Formula, Space group, System, Method, Remark, Volume per atom [Å^3/atom]
TaWS2Se2, P3m1, +1.5% biaxial strain in the (0001) plane, rVV10, -, 21.2
PbVGe2, #156, -, PBE, doubtful, 23.7
MoSiC2, #186, -, PET-OMat-S (machine-learned potential), -, 11.6
Cd4MnSe5, #160, -, revPBE, -, 30.0
ordered Mo0.75W0.25S2, #44, -, LDA, -, 16.9
ordered W0.5Mo0.5, #67, +1.6% isotropic strain within the (001) plane, r2SCAN, -, 16.1
AlB5N4P2, #156, -, GFN1-xTB (tight binding), -, 10.6
ordered WS1.25Se0.75, #6, "Pm-ordered, unlike-pair fraction 40%", PBE+D3(BJ), -, 18.3